Simulation summary

Nb3WB4 (Cm, No. 8)
functional: r2SCAN
density: 9.461 g/cm³
mean distance to the nearest neighbour: 2.127 Å
lattice constant a: 6.517 Å
lattice constant b: 6.292 Å
lattice constant c: 4.627 Å
β of the conventional cell: 110.6 °

In3AlPN3 (P3m1, No. 156)
functional: r2SCAN
density: 5.556 g/cm³
mean distance to the nearest neighbour: 2.112 Å
lattice constant a: 3.619 Å
lattice constant c: 11.71 Å
mean distance from the N site to its 4 nearest neighbours: 2.163 Å

Zn3Sc2Os (P4/mmm, No. 123)
functional: r2SCAN
density: 7.979 g/cm³
mean distance to the nearest neighbour: 2.728 Å
lattice constant a: 3.270 Å
lattice constant c: 9.270 Å
mean distance from the Zn site to its 12 nearest neighbours: 2.892 Å

Sc7GaN8 (I4/mmm)
functional: HSE06
density: 4.640 g/cm³
mean distance to the nearest neighbour: 2.202 Å
lattice constant a: 4.470 Å
lattice constant c: 17.78 Å
mean distance from the Ga site to its 6 nearest neighbours: 2.215 Å

LiIBr2 (P6_3/mmc, No. 194)
functional: r2SCAN
density: 3.866 g/cm³
mean distance to the nearest neighbour: 2.742 Å
lattice constant a: 4.224 Å
lattice constant c: 16.32 Å
mean distance from the Li site to its 6 nearest neighbours: 2.790 Å

Hf3Sb2 (R-3m, No. 166)
functional: r2SCAN
density: 10.74 g/cm³
mean distance to the nearest neighbour: 2.957 Å
lattice constant a: 6.199 Å
lattice constant c: 21.71 Å
mean distance from the Hf site to its 11 nearest neighbours: 3.077 Å

Hf2RuZn (P4/mmm)
functional: r2SCAN
density: 12.55 g/cm³
mean distance to the nearest neighbour: 2.811 Å
lattice constant a: 3.231 Å
lattice constant c: 6.634 Å
mean distance from the Hf site to its 14 nearest neighbours: 3.011 Å

Hf3S5Te (R3, No. 146)
functional: HSE06+D3
density: 6.189 g/cm³
mean distance to the nearest neighbour: 2.566 Å
lattice constant a: 6.348 Å
lattice constant c: 18.99 Å
mean distance from S to its 3 nearest neighbours: 2.532 Å

A15 niobium-tin, +0.8% uniaxial strain along [001]
functional: r2SCAN
density: 8.845 g/cm³
mean distance to the nearest neighbour: 2.702 Å
shortest distance from Nb to its first shell of neighbours: 2.586 Å
longest distance from Nb to its first shell of neighbours: 3.284 Å
mean transverse strain: -0.399 %
observed: unstrained Nb3Sn (Cr3Si type, Pm-3n): density 8.92 g/cm³ (from X-ray cell, X-ray density)

NbCo2Ni (P4/mmm, No. 123)
functional: r2SCAN
density: 9.418 g/cm³
mean distance to the nearest neighbour: 2.548 Å
lattice constant a: 3.662 Å
lattice constant c: 3.543 Å
mean distance from the Nb site to its 12 nearest neighbours: 2.562 Å

Sc2N (R-3m)
functional: r2SCAN
density: 3.578 g/cm³
mean distance to the nearest neighbour: 2.225 Å
lattice constant a: 3.222 Å
lattice constant c: 32.19 Å
shortest distance from Sc to another atom: 2.224 Å

CaCoGeSi2 (I4mm, No. 107)
functional: r2SCAN
density: 4.651 g/cm³
mean distance to the nearest neighbour: 2.390 Å
lattice constant a: 4.042 Å
lattice constant c: 9.958 Å
mean distance from the Co site to its 5 nearest neighbours: 2.245 Å

PtGaGe (F-43m)
functional: r2SCAN
density: 10.54 g/cm³
mean distance to the nearest neighbour: 2.584 Å
lattice constant a: 5.968 Å
mean distance from the Pt site to its 8 nearest neighbours: 2.584 Å

RbIBr2 (P63/mmc)
functional: r2SCAN
density: 2.821 g/cm³
mean distance to the nearest neighbour: 2.917 Å
lattice constant a: 5.595 Å
lattice constant c: 16.16 Å
mean distance from the Rb site to its 6 nearest neighbours: 3.487 Å
observed: RbIBr2 (phase not stated): density 3.84 g/cm³

Mo4C3 (I4/mmm)
functional: r2SCAN
density: 8.781 g/cm³
mean distance to the nearest neighbour: 2.104 Å
lattice constant a: 4.317 Å
lattice constant c: 8.518 Å
mean distance from the Mo site to its first shell of neighbours: 2.143 Å

FeTaF6 (Fm-3m, No. 225), -2% uniaxial strain along [001]
functional: r2SCAN
density: 4.496 g/cm³
mean distance to the nearest neighbour: 1.957 Å
shortest distance from Ta to its first shell of neighbours: 1.952 Å
longest distance from Ta to its first shell of neighbours: 1.971 Å
mean transverse strain: 1.065 %